First-principles data

NbCuO3 [C2/m], biaxially strained by +2.4% in the (001) plane, cell otherwise fixed | r²SCAN+D3(BJ) (remark: doubtful) | direction-averaged optical dielectric constant 5.702 | n_avg (long-wavelength limit, mean over directions) 2.388
MgCa2Te2S [Immm] | PBEsol | direction-averaged optical dielectric constant 6.675 | n_avg (long-wavelength limit, mean over directions) 2.584
AgRbCs2F4 [Immm] | PBEsol | direction-averaged optical dielectric constant 2.626 | n_avg (long-wavelength limit, mean over directions) 1.621
CdZn3S2Se2 [Cmm2] | PBEsol (remark: doubtful) | direction-averaged optical dielectric constant 6.873 | n_avg (long-wavelength limit, mean over directions) 2.622
monoclinic strontium carbide | r2SCAN | direction-averaged optical dielectric constant 3.360 | n_avg (long-wavelength limit, mean over directions) 1.833
IrLiSe2 [R-3m] | r2SCAN (remark: doubtful) | direction-averaged optical dielectric constant 11.24 | n_avg (long-wavelength limit, mean over directions) 3.353
CdMg2O3 [P-3m1] | PBEsol | direction-averaged optical dielectric constant 4.218 | n_avg (long-wavelength limit, mean over directions) 2.054 | Δn (ne − no) 0.020
BaCa2I4Br2 [C2] | r2SCAN | direction-averaged optical dielectric constant 3.232 | n_avg (long-wavelength limit, mean over directions) 1.798